DFT results

Formula, Symmetry, Functional, Bulk modulus B0 [GPa], experiment
Al₂MgO₄ spinel, "Fd-3m, no. 227", revPBE, 173, bulk modulus = 196.2 GPa
Cu₂Y, "Imma, no. 74", DFT-PBE, 81, -